Ag3Cr3Se2STe3 (Cm) | DFT (PBEsol) (remark: doubtful: it includes the strain energy of another functional's geometry) | formation energy per atom -0.19 eV atom⁻¹